Calculated properties

HSE06 on r²SCAN+rVV10 geometries gives an AbC AcB-stacked antiparallel heterobilayer of SnS2 on ZrS2 (sites lettered from the bottom, anions in capitals, strained to a common lattice) (remark: not checked against measurements) an E_VBM(Γ) − E_vac (top side) of -7.089 eV, a fraction of the VBM state localized on layer 1 from the bottom of 99 %, a fraction of the VBM state localized on layer 2 from the bottom of 1 %, a CBM energy at the M point referenced to the top-surface vacuum level of -5.103 eV, a layer-projected weight of the conduction band minimum (CBM) on layer 1 from the bottom of 99 % and a layer-projected weight of the conduction band minimum (CBM) on layer 2 from the bottom of 1 %.
RPBE//r²SCAN+rVV10 gives the reaction C2H3O2* + H2 → AcOH + H* at a full inhibitor layer of acetic acid (bound by AcOH → C2H3O2* + ½ H2; 6.7 per nm²) on bare Cu(111) slab (1.48 nm² cell) (remark: r2SCAN+rVV10 missed its lab check on layers' densities and losses; a higher saddle may lie on the way; other bonds change too) an activation barrier from the adsorbed state of 0.79 eV and a saddle-point energy relative to the isolated reactants of 1.07 eV.
HSE06 gives the complex formed by a C atom occupying a Si lattice site and a Ge atom occupying a Si lattice site in alpha-quartz SiO2 (charge -1, spin 1/2, about C1 symmetry, nucleus: O with 1 C at 1.40 Å and 1 Si at 1.62 Å, 4.07 Å from the atom with the most spin) (remark: this charge is never the stable one) an oxygen-17 hyperfine interaction tensor eigenvalue closest to zero of -12.8 MHz, a ¹⁷O A-tensor eigenvalue of intermediate magnitude of -13.0 MHz, a largest-magnitude principal value of the ¹⁷O hyperfine tensor of -22.2 MHz and a core-polarization contribution to the ¹⁷O isotropic hyperfine coupling constant of 2.19 MHz.
RPBE on r²SCAN+rVV10 geometries predicts that one In atom on free-standing monolayer h-BN with a single B vacancy (remark: not checked against measurements; leaving the opening costs more) has a permeation barrier across the sheet, referenced to the landing site of 1.46 eV.